W5Ta4Ti(110) (space group P4/mmm, No. 123), 9.0 Å thick film by GAM (remark: doubtful: it includes the strain energy of another functional's geometry) => surface energy σ 3.41 J/m²
GaCuZr (space group F-43m, No. 216), neutral missing Cu atom, 48-site supercell by r2SCAN+SOC => density of states within about 0.4 eV of the Fermi energy 0.359 states/eV per atom
Ag4Cu (space group P4/nmm), (110) surface, 8.1 Å film by r2SCAN meta-GGA (remark: doubtful) => density of states within about 0.2 eV of the Fermi energy 0.229 states/eV per atom
Y3La3PSb5 (space group P1, No. 1) by HSE06 hybrid DFT (remark: doubtful: it includes the strain energy of another functional's geometry) => E_form -1.48 eV atom⁻¹